## Ca₄PbBi₂O₂ [#25]
AM05 results
ΔEf: -1.59 eV per atom

## ZrTiV3Co [R3m]
HSE03 results
theoretical E_gap: 0.00 eV

## ordered Ba₂Al₀.₅In₀.₅SnP [#6]
PBEsol results
ΔEf: -0.75 eV per atom

## Cd3ZnS2Te2 [Pm]
HSE06 results
theoretical E_gap: 1.12 eV

## Rb₂Ag₂ZrSe₄ [#21]
PBEsol results
theoretical E_gap: 1.55 eV

## CaPdS₂O [#63]
r2SCAN+D3(BJ)-ATM results
ΔEf: -1.11 eV per atom

## TaMo₂B₂ [#127], +2.4% biaxial strain in the (001) plane
r2SCAN results
density of states within about 0.2 eV of the Fermi energy: 0.531 states/eV per atom
mean in-plane normal stress in the tension-positive convention: 13.48 GPa

## BaIrO2 [Cmcm], -1% biaxial strain in the (010) plane
rVV10+SOC results
theoretical E_gap: 0.00 eV

## ordered Zr₀.₇₅Ti₀.₂₅O₂ [#215]
r2SCAN results
remark: doubtful
average electron effective mass: 2.03 m₀

## TaS2 [Pa-3]
MS-PBEl results
remark: doubtful: it includes the strain energy of another functional's geometry
energy relative to the P42/mnm phase: 301.8 meV/atom

## BaRhWO₆ [#149]
LDA+SOC results
theoretical E_gap: 0.00 eV

## LuVBiO [Pmma]
SCAN+rVV10 results
largest local spin magnetic moment μ_spin: 2.436 μB